First-principles data

Compound & Symmetry & Theory & E$_f$ [eV per atom] \\
\hline
Zr$_3$TiC$_2$Se$_2$ & P3m1, No. 156 & r²SCAN & -1.33 \\
Na$_4$CuMo$_3$O$_{12}$ & P-1, No. 2 & r²SCAN & -2.06 \\
MgRhPuO$_6$ & P-31c, No. 163 & r²SCAN & -2.11 \\
Ti$_4$FeCo$_5$ & P4/mmm, No. 123 & r²SCAN & -0.36 \\
Rb3PuNb2O8 & P-3m1 & r2SCAN+U & -2.83 \\
La$_7$Rh$_5$ & C2/m, No. 12 & r²SCAN & -0.70 \\
Zr2Mo3Ge4 & P21/c & r²SCAN & -0.49 \\
CaBi$_2$F$_8$ & I4/mmm, No. 139 & r²SCAN & -2.99 \\
Sc$_3$Mn$_7$B$_2$ & R-3m, No. 166 & r²SCAN & -0.23 \\
Zr6IrZn & R-3 & r²SCAN & -0.29 \\
Ba$_2$PdCuAl$_4$ & Amm2, No. 38 & r²SCAN & -0.48 \\
PtIn$_2$Bi$_2$Se$_2$ & C2/m, No. 12 & r2SCAN+rVV10 & -0.43 \\
C17H17NO & P21 & r2SCAN+rVV10 & -0.08 \\
Ti$_2$Ni$_2$Ga & Immm, No. 71 & r²SCAN & -0.44 \\
Zr$_3$Br$_4$Cl$_2$ & P3m1, No. 156 & r2SCAN+rVV10 & -1.68 \\
RaSiO$_2$(OH)$_2$ & P2$_1$/c, No. 14 & r²SCAN & -2.37 \\
Sc2AuS & Cmcm & r²SCAN & -1.47 \\
Na$_9$LaSi$_4$S$_{12}$ & C2, No. 5 & r²SCAN & -1.35 \\
Ni$_7$PtAs$_2$ & I4/mmm, No. 139 & r²SCAN & -0.12 \\
PtC$_2$N$_2$H$_8$Cl$_2$ & P-1, No. 2 & r2SCAN+rVV10 & -0.41 \\
Ba2GeO4 & Pna21 & r²SCAN & -2.72 \\
AcMg4In2 & R-3m & r²SCAN & -0.32 \\
FrGdZnTe$_3$ & Cmcm, No. 63 & r2SCAN+rVV10 & -1.27 \\
Ni6PdCu5 & Immm & r²SCAN & 0.07 \\
Cs$_2$KF$_4$ & I4/mmm, No. 139 & r²SCAN & -2.42 \\
CsBiVCl$_6$ & P312, No. 149 & r2SCAN+U+rVV10 & -1.56 \\
Th3P4-type Nd$_3$Te$_4$ & - & r2SCAN+rVV10 & -1.70 \\
K$_3$SrPu$_2$O$_9$ & Cm, No. 8 & r²SCAN & -2.52 \\
BaCa19 & P4/mmm & r²SCAN & 0.01 \\
MgTiPd$_2$ & P4/mmm, No. 123 & r²SCAN & -0.62 \\
Na$_3$PuV$_2$S$_6$ & C2/m, No. 12 & r²SCAN & -1.53 \\
YMgAlGe$_2$ & P3m1, No. 156 & r²SCAN & -0.58 \\